According to r2SCAN + spin-orbit coupling, tetragonal MnGa intermetallic (I4/mmm) has an orbital moments (spins along c, Mn) of 0.007 μB and an orbital moments (spins along a, Mn) of 0.008 μB.
According to r2SCAN + spin-orbit coupling, tetragonal CrCo3 intermetallic (I4/mmm) has an orbital moments (spins along c, Cr) of -0.002 μB and an orbital moments (spins along a, Cr) of -0.002 μB.
According to r2SCAN + spin-orbit coupling, Co2Ir3Pt2 (Cmmm) has an orbital moments (spins along b, Co) of 0.086 μB, an orbital moments (spins along b, Pt) of 0.059 μB and an orbital moments (spins along a, Co) of 0.069 μB.
At the r2SCAN + spin-orbit coupling level, HfTaCo2 (Cmcm) shows an orbital moments (spins along a, Ta) of -0.058 μB, an orbital moments (spins along c, Hf) of -0.006 μB and an orbital moments (spins along c, Ta) of -0.058 μB.
According to r2SCAN + spin-orbit coupling, tetragonal MnCo5Zn2 intermetallic (I4/mmm) has an orbital moments (spins along c, Mn) of 0.015 μB and an orbital moments (spins along a, Mn) of 0.014 μB.
At the r2SCAN + spin-orbit coupling level, orthorhombic chromium manganese boride (CrMnB2) (Amm2) shows an orbital moments (spins along a, Mn) of 0.015 μB and an orbital moments (spins along [0 1 −0.13], Mn) of 0.012 μB.
At the r2SCAN + spin-orbit coupling level, V2Pd6Au (Fmmm) shows an orbital moments (spins along b, V) of 0.016 μB, an orbital moments (spins along b, Au) of -0.011 μB and an orbital moments (spins along c, V) of 0.020 μB.
At the r2SCAN + spin-orbit coupling level, Mn2Pd5Zn (Pbam) shows an orbital moments (spins along c, Mn) of 0.012 μB and an orbital moments (spins along a, Mn) of 0.013 μB.
According to r2SCAN + spin-orbit coupling, tetragonal Mn2Pt9Al intermetallic (P4/mmm) has an orbital moments (spins along c, Mn) of 0.022 μB and an orbital moments (spins along a, Mn) of 0.025 μB.
According to r2SCAN + spin-orbit coupling, full-Heusler Fe2VGe has an orbital moments (spins along c, Fe) of 0.035 μB and an orbital moments (spins along a, Fe) of 0.034 μB.
According to r2SCAN + spin-orbit coupling, orthorhombic YMnGa4 intermetallic (Pmma) has an orbital moments (spins along c, Y) of -0.004 μB, an orbital moments (spins along c, Mn) of 0.024 μB, an orbital moments (spins along b, Y) of -0.001 μB and an orbital moments (spins along b, Mn) of 0.015 μB.
At the r2SCAN + spin-orbit coupling level, rhombohedral ZrTi2Fe9 intermetallic (R-3m) shows an orbital moments (spins along c, Zr) of -0.020 μB, an orbital moments (spins along c, Ti) of -0.020 μB and an orbital moments (spins along a, Zr) of -0.013 μB.
At the r2SCAN + spin-orbit coupling level, Fe2RhCu (P4/mmm) shows an orbital moments (spins along c, Fe) of 0.061 μB, an orbital moments (spins along c, Rh) of 0.057 μB, an orbital moments (spins along c, Cu) of 0.008 μB, an orbital moments (spins along a, Fe) of 0.054 μB and an orbital moments (spins along a, Rh) of 0.051 μB.
According to r2SCAN + spin-orbit coupling, orthorhombic TiMnCo intermetallic (Imma) has an orbital moments (spins along a, Ti) of -0.020 μB, an orbital moments (spins along a, Mn) of 0.010 μB, an orbital moments (spins along b, Ti) of -0.025 μB and an orbital moments (spins along b, Mn) of 0.011 μB.
According to r2SCAN + spin-orbit coupling, orthorhombic MnIr5 intermetallic (Amm2) has an orbital moments (spins along [0 1 0.54], Mn) of 0.079 μB.
At the r2SCAN + spin-orbit coupling level, cubic barium bismuth ruthenium oxide (Ba2BiRuO6) (Fm-3m) shows an orbital moments (spins along c, Ru) of -0.013 μB and an orbital moments (spins along a, Ru) of -0.012 μB.
At the r2SCAN + spin-orbit coupling level, orthorhombic CrRh4Ir intermetallic (Cmmm) shows an orbital moments (spins along b, Ir) of 0.097 μB, an orbital moments (spins along a, Cr) of 0.019 μB and an orbital moments (spins along a, Ir) of 0.055 μB.
According to r2SCAN + spin-orbit coupling, CrNi2Ir (I-4m2) has an orbital moments (spins along [1 −1 0], Cr) of 0.034 μB and an orbital moments (spins along c, Cr) of 0.018 μB.
At the r2SCAN + spin-orbit coupling level, monoclinic MnNi4Cu intermetallic (P2_1/m) shows an orbital moments (spins along [1 0 0.03], Mn) of 0.014 μB, an orbital moments (spins along [1 0 0.03], Cu) of 0.005 μB and an orbital moments (spins along b, Mn) of 0.017 μB.
At the r2SCAN + spin-orbit coupling level, orthorhombic VFeCu intermetallic (Cmcm) shows an orbital moments (spins along b, Fe) of 0.044 μB and an orbital moments (spins along a, Fe) of 0.045 μB.
According to r2SCAN + spin-orbit coupling, Ba3CrTi2O9 (C2/m) has an orbital moments (spins along b, Cr) of -0.034 μB.
At the r2SCAN + spin-orbit coupling level, RhPd6Au (P4/mmm) shows an orbital moments (spins along c, Rh) of 0.130 μB and an orbital moments (spins along a, Rh) of 0.129 μB.
At the r2SCAN + spin-orbit coupling level, tetragonal NiRh2Pd intermetallic (P4/mmm) shows an orbital moments (spins along c, Rh) of 0.082 μB, an orbital moments (spins along c, Pd) of 0.040 μB, an orbital moments (spins along a, Rh) of 0.089 μB and an orbital moments (spins along a, Pd) of 0.036 μB.
At the r2SCAN + spin-orbit coupling level, FeIrGa (P-62m) shows an orbital moments (spins along c, Ga) of -0.006 μB, an orbital moments (spins along a, Fe) of 0.089 μB and an orbital moments (spins along a, Ga) of -0.005 μB.